Computed values

| Compound | Functional | Ta-F distance (reacting bond in the first reactant) [Å] | Ta-F Mayer bond order (reacting bond in the first reactant) | Hirshfeld charge on the Ta in the first reactant [e] | Si-H distance (reacting bond in the second reactant) [Å] | Si-H Mayer bond order (reacting bond in the second reactant) | Hirshfeld charge on the Si in the second reactant [e] |
|---|---|---|---|---|---|---|---|
| gas-phase formation of TaH4F and SiH3F from TaH3F2 and SiH4 via ligand exchange | ωB97X-D3(BJ) | 1.86 | 1.06 | 0.73 | 1.48 | 0.96 | 0.29 |